Crystal  Functional  Remark  Upper bound on log10(k∞/s⁻¹) at 200 °C  Upper bound on log10(k∞/s⁻¹) at 300 °C  Upper bound on log10(k∞/s⁻¹) at 400 °C
gas-phase reaction Ni(CO)3(PF3) → Ni(CO)3 + PF3  a collision-limit estimate on PBE0-D3(BJ)  not checked against measurements  6.4  8.5  10.0